Simulation summary

## Ti(cyclo[CCHCHCHCH])(N(CH3)2)3 adsorbed on N/Ti-terminated TiN(100)
r²SCAN+rVV10//rev-vdW-DF2 results
remark: the same calculation in rev-vdW-DF2 missed its lab check
formation energy (against Ti(s), CH4(g), NH3(g) and H2(g)): 8.33 eV